Calculated properties

With r²SCAN+rVV10, we obtain for Cmcm ScSi(111) on P63mc CdSe(11-20) a minimum interfacial distance of 2.58 Å and a potential step due to the interface dipole of -0.46 eV. With r²SCAN+rVV10, we obtain for the P6/mmm YCu<sub>5</sub>(10-10)/Amm2 SrNb<sub>6</sub>O<sub>16</sub>(010) interface (remark: this method failed a lab check: work of separation) a work per unit area to separate the interface into two free surfaces of 2.79 J m⁻². With r²SCAN+rVV10, we obtain for the Pnma LaYO<sub>3</sub>(110)/C2/m NiPS<sub>3</sub>(001) interface a work per unit area to separate the interface into two free surfaces of 0.37 J m⁻², a minimum interfacial distance of 3.23 Å and a potential step due to the interface dipole of -0.64 eV. With r²SCAN+rVV10 with HSE06 band edges, we obtain for the Pm-3m NbRh<sub>3</sub>(111)/P6<sub>3</sub>/mmc MoTe<sub>2</sub>(0001) interface (remark: this method failed a lab check: a barrier's change between two metals on one substrate) a Schottky barrier height for electrons of 0.43 eV and a Schottky barrier height for holes of 0.78 eV. Calculations on R-3m Pt2Te3(0001) on I-42d AgInS2(101) with r²SCAN+rVV10 (remark: this method failed a lab check: work of separation) yield a work per unit area to separate the interface into two free surfaces of 0.34 J m⁻². Calculations on CrCo<sub>2</sub>Ga/Ge(100) with r²SCAN with HSE06 band edges (remark: this method failed its lab check) yield a Schottky barrier height for electrons of 0.48 eV and a Schottky barrier height for holes of 0.18 eV. With r²SCAN with HSE06 band edges, we obtain for Os/GaSb(110) (remark: this method failed a lab check: a barrier's change between two contacts on one III–V crystal; this method failed a lab check: a barrier's change between two nitrides or other such compounds on Si or Ge) a Schottky barrier height for electrons of 0.14 eV and a Schottky barrier height for holes of 0.40 eV. Calculations on the P4/nmm LaOCl(001)/Im-3m Fe(100) interface with r²SCAN+rVV10 (remark: this method missed its lab check) yield a high-frequency relative permittivity ε<sub>∞</sub> of the film normal to the interface of 3.95. Calculations on Pt<sub>3</sub>Pb/ZnO(000-1) with r²SCAN with HSE06 band edges (remark: this method failed its lab check) yield a Schottky barrier height for electrons of 0.97 eV and a Schottky barrier height for holes of 1.53 eV. Calculations on NiSi<sub>2</sub>(110) contact to Si(110) with carbon substituted for silicon at the interface (1.59 x 10^14 cm^-2) with r2SCAN (remark: another sort of site lies lower; an idealized interface; this method failed its lab check) yield an E(interstitial in NiSi<sub>2</sub> bulk) − E(main interface site) of 2.07 eV and an E(Si site, bulk NiSi<sub>2</sub>) − E(main interface site) of 2.79 eV. Calculations on the I4/mmm NbGa<sub>3</sub>(001)/P-3m1 HfS<sub>2</sub>(0001) interface with r²SCAN+rVV10 (remark: this method failed a lab check: work of separation) yield a work per unit area to separate the interface into two free surfaces of 0.62 J m⁻². With r2SCAN, we obtain for a largely disordered Sr gate on a-ZrO<sub>2</sub>, with 2 O/nm² at the interface (remark: a learned potential made the glass) a vacuum work function of the separated metal slab of 2.769 eV and an ideal work of separation with unrelaxed surfaces of 3.223 J m⁻².